compound; symmetry; system; functional; remark; result
Sc₅TiAs₆; C2/m, no. 12; (010) face, 17.0 Å slab; DFT-HSE06; doubtful: it includes the strain energy of another functional's geometry; surface energy 1.39 J m⁻²
Sr₃ScCrO₆; R3̄c, no. 167; Ba-for-Sr substitution, doped with 16.7% barium; PBEsol+U; not the ground state; "net spin magnetic moment per cell 6 Bohr magnetons; maximum spin magnetic moment on a single atom 2.424 Bohr magnetons"
Ca3ZnAl3Ge2; P-62m; (10-10) surface, 12.1 Å film; DFT-PBEsol; -; work function 2.87 eV
FrGaP; Immm, no. 71; (100) face, 7.7 Å slab; DFT-r2SCAN; -; VBM depth below vacuum 2.59 eV
La₂AsTe; R3̄m, no. 166; neutral vacant As site, supercell size: 28 atoms; DFT-r2SCAN; -; near-Fermi-level density of states (DOS, window half-width ≈ 0.4 eV) 0.484 states/eV per atom
layered hexagonal MgMoN₂; -; (112̄0) face, 5.8 Å slab; DFT-r2SCAN; -; surface energy 3.35 J m⁻²
Sc2NiAg; P4/mmm; (110) surface, 6.7 Å film; PET-OMat-S (machine-learned potential); -; surface energy 1.07 J m⁻²
Ti₂FePtSb₂; I4̄2d, no. 122; (110) face, 4.3 Å slab; DFT-PBEsol; -; VBM depth below vacuum 4.22 eV
Ga₃N₂P; P31m, no. 157; (101̄0) face, 5.1 Å slab; DFT-HSE06; -; computed minimum direct band gap 2.137 eV
NbRu₂Fe; P4/mmm, no. 123; (110) face, 8.8 Å slab; DFT (LDA); -; work function 4.95 eV
ordered Hf₀.₅Zr₀.₅; P6̄m2, no. 187; neutral vacant Hf site, 36-atom supercell at +3% equibiaxial strain parallel to (0001), Hf-rich growth conditions; DFT-PBEsol; -; E_form 2.36 eV
Co2ZrSi2; I4/mmm; Mg substituting for Co, 1 in 10; MACE-MPA-0 (machine-learned potential); -; substitutional energy 2.10 eV
Bi₂Sb₄Se₃Te₆; P3m1, no. 156; neutral vacant Sb site (site 2 of 4), 45-atom host supercell, chemical potentials taken from the elemental phases; HSE06+D3(BJ); doubtful: it includes the strain energy of another functional's geometry; E_form 2.46 eV
ZrIrIn₅; P4/mmm, no. 123; neutral vacant In site (12-fold site), 28-atom host supercell, chemical potentials taken from the elemental phases; DFT-PBEsol; -; E_form 0.40 eV
Pd2AuGa2; P4/mbm; (100) surface, 7.1 Å film; HSE03+SOC; doubtful; near-Fermi-level density of states (DOS, window half-width ≈ 0.2 eV) 0.410 states/eV per atom
Ta₃Ru₂Al; P4/mmm, no. 123; (110) face, 4.2 Å slab; vdW-DF-C09; doubtful: it includes the strain energy of another functional's geometry; surface energy 2.75 J m⁻²
Li₃MnO₄; Pmn2₁, no. 31; F-for-O substitution (site 1 of 3), doped with 12.5% fluorine; SOGGA; -; "net spin magnetic moment per cell 5 Bohr magnetons; maximum spin magnetic moment on a single atom 2.559 Bohr magnetons"
Ca4LaB3O10; Cm; S substituting for O (site 2 of 6), 1 in 20; DFT-HSE06; -; substitutional energy 3.81 eV
Sc₅PtAu₄; P4/mmm, no. 123; Mg-for-Sc substitution (site 2 of 3), 1/20 substitution; PET-OMAD-S (machine-learned potential); -; substitutional energy 0.32 eV
Ag₁₀In₃SnSb₂; Pm, no. 6; neutral In-on-Ag antisite (site 3 of 10), 32-atom host supercell, chemical potentials taken from the elemental phases; SOGGA; doubtful: it includes the strain energy of another functional's geometry; E_form 0.11 eV
ordered Na₀.₂₅Li₀.₇₅O; Cm, no. 8; -; DFT-PBEsol; -; low-frequency dielectric constant 10.0
ordered InSe₀.₁₂₅S₀.₈₇₅; R3m, no. 160; -; rev-vdW-DF2; -; alloy formation enthalpy from the R3̄m parent compounds InS and InSe 1.608 meV atom⁻¹
Y₂VAsO₈; I4̄m2, no. 119; -; DFT-HSE06; -; "lattice parameter a 7.095 Å; c-axis length 6.284 Å; density 4.532 g/cc; mean nearest-neighbour distance 1.796 Å; average distance between Y and its 8 nearest neighbours 2.363 Å"
Pt₃Se₄; I4₁/amd, no. 141; -; DFT (LDA); -; near-Fermi-level density of states (DOS, window half-width ≈ 0.4 eV) 0.358 states/eV per atom